Calculations on a Cu atom occupying a Ga lattice site adjacent to an As antisite on the Ga site in GaAs (gallium(III) arsenide) (most stable geometry for each charge state) with HSE06 (remark: a charge isn't stable at this strain) yield a change in formation energy at +2% biaxial strain in the (001) plane in the most favourable orientation (charge +1, Fermi level at the valence band top) of 78 meV.